DFT results

| Compound | Symmetry | System | Functional | Result |
|---|---|---|---|---|
| KAg₂Sb₂ | C2/m | - | r2SCAN+rVV10 | absorption of a small sphere in water (400 to 700 nm) 13 μm²/μm³; absorption of a small sphere in water (700 to 1350 nm) 9.7 μm²/μm³ |
| Ba₂InGe₂ | P4/mbm | - | r²SCAN | resistivity times mean free path along worst axis 38.0 ×10⁻¹⁶ Ω m² |
| ordered Sr₀.₅Ca₀.₅Sn | Pmc2₁ | 119Sn Mössbauer parameters | r²SCAN | mean isomer shift against CaSnO3 or SnO2 1.97 mm/s |
| SrCaAu6 | Pm-3 | - | r²SCAN | reflectance (450 nm) 44 %; reflectance (550 nm) 39 %; reflectance (633 nm) 43 %; reflectance (650 nm) 45 % |
| CaPd₂Ga₃ | P6/mmm | - | r²SCAN | interband ε2 (0.5 eV) 90; interband ε2 (0.75 eV) 64; interband ε2 (1 eV) 52; interband ε2 (1.25 eV) 29; interband ε2 (1.5 eV) 23; interband ε2 (2 eV) 12 |
| Ta₂Nb₂Mn | I4/mmm | - | r²SCAN | absorption of a small sphere in water (400 to 700 nm) 11 μm²/μm³; absorption of a small sphere in water (700 to 1350 nm) 4.1 μm²/μm³ |
| LiBa3SbO6 | R-3c | - | r²SCAN | mean Bader charge (Li) 0.91 e; mean Bader charge (Ba) 1.55 e; mean Bader charge (Sb) 2.93 e; mean Bader charge (O) -1.42 e |
| ScHfZnGa | P4mm | - | r²SCAN | reflectance (450 nm) 54 %; reflectance (550 nm) 59 %; reflectance (633 nm) 62 %; reflectance (650 nm) 62 % |
| Ti₃Bi | Pm3̄n | - | r²SCAN | states at Fermi level with spin-orbit coupling 0.52 per eV per atom |
| MgZr₂In₂ | P4/mbm | - | r²SCAN | interband ε2 (3 eV) 11; interband ε2 (5 eV) 10 |
| Sr₃Mg₂Ag₄ | C2/m | - | r²SCAN | electrons per atom (filled shells, Ag 4d) 9.9; band centre from the Fermi level (filled shells, Ag 4d) -5.09 eV |
| Sc₅Mg₂Pd₂In | P4/mbm | - | r²SCAN | quadrupole coupling size (Pd) 149 MHz; highest NQR line (Pd) 44.7 MHz; field gradient Vzz (In) 8.05 ×10²¹ V/m²; field gradient's asymmetry (In) 0.00; quadrupole coupling size (In) 150 MHz; highest NQR line (In) 25.0 MHz |
| Y₂CuGa | P4/mmm | - | r²SCAN | field gradient Vzz (Y) 0.86 ×10²¹ V/m²; field gradient's asymmetry (Y) 0.08; field gradient Vzz (Cu) -0.38 ×10²¹ V/m²; field gradient's asymmetry (Cu) 0.00; quadrupole coupling size (Cu) 2.05 MHz; highest NQR line (Cu) 1.02 MHz |
| Rb₇ZrP₄ | Pmn2₁ | - | r2SCAN+rVV10 | calculated whole band gap of the insulating spin 1.88 eV |
| Hf₂FeSi | Cmcm | - | r²SCAN | log moment slope with log volume 3.96; hydrostatic bulk modulus 143 GPa |
| LaHfPt2Al | I-4m2 | - | r²SCAN | formation energy -1.12 eV per atom |